Simulation summary

With DFT (PBE), we obtain for AgCuCl2 [P3m1] an electron effective mass of 0.21 mₑ.
With DFT (PBE), we obtain for orthorhombic aluminum tantalum niobium oxide Al4Ta3NbO16 [Immm] an electron effective mass of 0.94 mₑ.
With r2SCAN+D3(BJ), we obtain for a 2D sheet of monoclinic Hf2ZrS4Te2 [C2/m] (2 layers) an electron effective mass of 0.46 mₑ.
With PBE+D3(BJ), we obtain for SnPtS4 [P2/m] an electron effective mass of 0.48 mₑ.